Relaxed structures from a DFT study of atomic N adsorbed on bare anatase TiO2(001)

They can include metastable forms and reference structures, such as a clean host or a free molecule. Learned potentials proposed many of the starting structures, and made any amorphous part.

A slab (NO72Ti36, net moment 1 μB), relaxed in r2SCAN+rVV10 with the first 54 atoms held:
109
Lattice="11.3252 0 0 0 11.3252 0 0 0 25" pbc="T T F"
O 3.769 2.027 5
O 7.544 2.027 5
O 11.319 2.027 5
O 3.769 5.802 5
O 7.544 5.802 5
O 11.319 5.802 5
O 3.769 9.577 5
O 7.544 9.577 5
O 11.319 9.577 5
Ti 3.769 3.681 5.552
Ti 7.544 3.681 5.552
Ti 11.319 3.681 5.552
Ti 3.769 7.456 5.552
Ti 7.544 7.456 5.552
Ti 11.319 7.456 5.552
Ti 3.769 11.231 5.552
Ti 7.544 11.231 5.552
Ti 11.319 11.231 5.552
O 1.882 0.134 5.915
O 5.657 0.134 5.915
O 9.432 0.134 5.915
O 1.882 3.909 5.915
O 5.657 3.909 5.915
O 9.432 3.909 5.915
O 1.882 7.684 5.915
O 5.657 7.684 5.915
O 9.432 7.684 5.915
O 3.769 3.637 7.476
O 7.544 3.637 7.476
O 11.319 3.637 7.476
O 3.769 7.412 7.476
O 7.544 7.412 7.476
O 11.319 7.412 7.476
O 3.769 11.187 7.476
O 7.544 11.187 7.476
O 11.319 11.187 7.476
Ti 1.881 3.761 7.87
Ti 5.657 3.761 7.87
Ti 9.432 3.761 7.87
Ti 1.881 7.536 7.87
Ti 5.657 7.536 7.87
Ti 9.432 7.536 7.87
Ti 1.881 11.311 7.87
Ti 5.657 11.311 7.87
Ti 9.432 11.311 7.87
O 1.881 1.839 8.29
O 5.657 1.839 8.29
O 9.432 1.839 8.29
O 1.881 5.614 8.29
O 5.657 5.614 8.29
O 9.432 5.614 8.29
O 1.881 9.389 8.29
O 5.657 9.389 8.29
O 9.432 9.389 8.29
O 1.904 3.732 9.849
O 9.41 3.732 9.849
O 5.657 3.724 9.859
O 1.906 7.499 9.853
O 5.657 7.508 9.859
O 9.407 7.499 9.853
O 1.828 11.276 9.87
O 5.656 11.274 9.856
O 9.485 11.276 9.869
Ti 1.856 1.869 10.277
Ti 5.656 1.873 10.277
Ti 9.458 1.87 10.277
Ti 1.897 5.639 10.264
Ti 9.417 5.639 10.264
Ti 5.657 5.651 10.272
Ti 1.859 9.417 10.278
Ti 5.657 9.427 10.284
Ti 9.454 9.417 10.278
O 3.766 1.735 10.668
O 7.547 1.734 10.669
O 11.319 1.883 10.662
O 3.777 5.525 10.665
O 7.536 5.525 10.665
O 11.319 5.552 10.658
O 11.319 9.223 10.675
O 3.757 9.322 10.678
O 7.556 9.322 10.678
O 5.657 2.006 12.238
O 1.885 2.069 12.234
O 9.428 2.069 12.234
O 1.885 5.766 12.216
O 5.657 5.803 12.229
O 9.428 5.764 12.216
O 5.657 9.558 12.238
O 1.846 9.508 12.25
O 9.467 9.509 12.25
Ti 3.766 1.786 12.582
Ti 7.547 1.786 12.582
Ti 3.776 5.566 12.593
Ti 7.537 5.565 12.593
Ti 11.319 5.635 12.57
Ti 11.319 9.14 12.645
Ti 3.761 9.337 12.594
Ti 7.552 9.338 12.595
Ti 11.319 2.136 12.652
O 3.738 0.124 13.123
O 7.575 0.123 13.124
O 3.783 3.916 13.144
O 7.529 3.916 13.144
O 3.766 7.681 13.143
O 7.549 7.682 13.143
O 11.32 3.967 13.248
O 11.319 7.472 13.23
N 11.32 0.426 13.398
O 11.32 10.64 13.995

A slab (NO72Ti36, net moment 1 μB), relaxed in r2SCAN+rVV10 with the first 54 atoms held:
109
Lattice="11.3252 0 0 0 11.3252 0 0 0 25" pbc="T T F"
O 3.769 2.027 5
O 7.544 2.027 5
O 11.319 2.027 5
O 3.769 5.802 5
O 7.544 5.802 5
O 11.319 5.802 5
O 3.769 9.577 5
O 7.544 9.577 5
O 11.319 9.577 5
Ti 3.769 3.681 5.552
Ti 7.544 3.681 5.552
Ti 11.319 3.681 5.552
Ti 3.769 7.456 5.552
Ti 7.544 7.456 5.552
Ti 11.319 7.456 5.552
Ti 3.769 11.231 5.552
Ti 7.544 11.231 5.552
Ti 11.319 11.231 5.552
O 1.882 0.134 5.915
O 5.657 0.134 5.915
O 9.432 0.134 5.915
O 1.882 3.909 5.915
O 5.657 3.909 5.915
O 9.432 3.909 5.915
O 1.882 7.684 5.915
O 5.657 7.684 5.915
O 9.432 7.684 5.915
O 3.769 3.637 7.476
O 7.544 3.637 7.476
O 11.319 3.637 7.476
O 3.769 7.412 7.476
O 7.544 7.412 7.476
O 11.319 7.412 7.476
O 3.769 11.187 7.476
O 7.544 11.187 7.476
O 11.319 11.187 7.476
Ti 1.881 3.761 7.87
Ti 5.657 3.761 7.87
Ti 9.432 3.761 7.87
Ti 1.881 7.536 7.87
Ti 5.657 7.536 7.87
Ti 9.432 7.536 7.87
Ti 1.881 11.311 7.87
Ti 5.657 11.311 7.87
Ti 9.432 11.311 7.87
O 1.881 1.839 8.29
O 5.657 1.839 8.29
O 9.432 1.839 8.29
O 1.881 5.614 8.29
O 5.657 5.614 8.29
O 9.432 5.614 8.29
O 1.881 9.389 8.29
O 5.657 9.389 8.29
O 9.432 9.389 8.29
O 1.845 3.726 9.867
O 5.657 3.727 9.856
O 9.468 3.726 9.867
O 1.89 7.507 9.855
O 5.657 7.498 9.859
O 9.423 7.507 9.855
O 1.905 11.276 9.85
O 5.657 11.279 9.857
O 9.408 11.276 9.85
Ti 1.88 1.864 10.27
Ti 5.657 1.877 10.274
Ti 9.433 1.864 10.27
Ti 1.845 5.64 10.284
Ti 5.657 5.649 10.283
Ti 9.468 5.64 10.284
Ti 1.898 9.413 10.265
Ti 5.657 9.425 10.272
Ti 9.416 9.413 10.265
O 11.319 1.712 10.662
O 3.767 1.764 10.668
O 7.546 1.764 10.668
O 3.763 5.519 10.678
O 7.55 5.519 10.678
O 11.319 5.643 10.667
O 3.775 9.299 10.664
O 7.538 9.298 10.664
O 11.319 9.365 10.661
O 1.873 1.942 12.235
O 9.44 1.943 12.235
O 5.657 2.003 12.231
O 5.657 5.773 12.245
O 1.886 9.555 12.218
O 5.657 9.563 12.229
O 9.427 9.555 12.218
O 1.87 5.797 12.251
O 9.443 5.797 12.251
Ti 11.319 1.7 12.588
Ti 3.771 1.775 12.593
Ti 7.542 1.775 12.593
Ti 3.764 5.547 12.588
Ti 7.549 5.547 12.588
Ti 3.775 9.335 12.594
Ti 7.538 9.335 12.594
Ti 11.319 9.46 12.563
Ti 11.319 5.874 12.697
O 3.778 0.12 13.148
O 7.535 0.12 13.147
N 11.319 3.751 13.138
O 3.747 3.883 13.125
O 7.566 3.883 13.125
O 3.772 7.683 13.14
O 7.541 7.683 13.141
O 11.319 0.004 13.182
O 11.319 7.733 13.166
O 11.319 4.599 14.139
